Computed values

The (110) surface of Ca3Au4Ge2 [C2/m] (8.2 Å film) was studied in SOGGA (remark: doubtful: it includes the strain energy of another functional's geometry), where its γ_surf equals 1.1 J m-2.